Calculated properties

Q: What does r2SCAN give for a (112)-oriented Y2Pt3CuSi4 surface [P-4m2] (terminated by PtSi over Y2PtCuSi2)?
A: The surface energy per unit area is 1.37 J/m^2.